Computed values

Crystal  Symmetry  Case  measured  Method  Remark  Result
IrCuAl2  Fm-3m  -  -  r2SCAN+rVV10  -  modulus of rigidity 58.9 GPa; modulus of elasticity 160 GPa
B2 Mn1 Sc1  Pnma  -  -  r²SCAN  -  bulk modulus 151 GPa
Ba1 O8 P2 Sn1  C2/m  -  optical gap = 3.65 eV (UV absorption edge, UV-Vis absorption)  HSE06  -  calculated E_g^dir 6.11 eV
Sr2(SO4)2·H2O  P31  -  -  r²SCAN  -  ρ_calc 3.30 g/cm³; signed distance to the hull of all other phases (positive above) 14 meV atom⁻¹; E_coh 4.78 eV atom⁻¹
Cs16 F42 H4 La8 O1 Rb8  P1  (2 0 1) slab  -  r²SCAN  perhaps lowered by a distortion  surface energy 0.27 J/m²
C9 Mo2 Nb9  P-1  -  -  r²SCAN  -  total magnetic moment per atom 0.00 μB per atom
O7 Pb1 Te2  P212121  -  -  r2SCAN+U  -  volume per atom 15.2 Å³ per atom
C1 Er1 Rh3  Pm-3m  -  -  r²SCAN  -  enthalpy of formation -0.61 eV atom⁻¹
Al1 B2 Bi1 O6  R-3  -  -  HSE06  -  calculated E_g^dir 5.80 eV; calculated E_g (with SOC) 4.46 eV
NiO2  I41/amd  -  -  r2SCAN+U  -  ρ_calc 4.98 g/cm³; signed distance to the hull of all other phases (positive above) 380 meV atom⁻¹; density of states at the Fermi level 0.52 per eV per atom
Be4 Ca1 N21 O1 P8 Y5  Cm  -  -  r²SCAN  -  ρ_calc 4.12 g/cm³; signed distance to the hull of all other phases (positive above) 60 meV atom⁻¹; E_coh 5.55 eV atom⁻¹
Ag1 B3 O5  Pna21  -  -  GLLB-SC  -  calculated E_g (GLLB-SC) 4.91 eV